With hybrid DFT (HSE06), we obtain for a W interstitial (W_i) in gallium arsenide (GaAs) (charge +1, spin 1/2, about C3v symmetry, nucleus: As with 4 Ga at 2.48 to 2.59 Å and 1 W at 2.78 Å, 2.78 Å from the atom with the most spin, mean of 3 alike) (remark: the isotropic part lacks core polarization; in a test radical the isotropic part was over 25% off the all-electron value) an isotropic part of the ⁷⁵As hyperfine interaction of 4.76 MHz and a ⁷⁵As dipolar hyperfine coupling A_dip (A∥ = A_iso + 2A_dip) of 20.8 MHz.